First-principles data

Crystal  Symmetry  Method  Result  measured
AgCd2AlS4  I-42m  hybrid DFT (HSE06)  computed E$_{gap}$ 2.51 eV  -
chalcopyrite AgGaSe$_2$  I-42d, tetragonal  DFT (r2SCAN)  ε$_{elec}$ from r2SCAN 7.77  electronic permittivity 6.8 (298 K)